DFT results

We ran DFT-r2SCAN on the F–vacancy complex in cubic gold [Fm-3m] (nearest neighbors of F: 12 Au) and found that its shortest fluorine-gold distance is 2.89 Å and its F–vacancy distance (vacancy on the nearest ideal Au site) is 0.00 Å.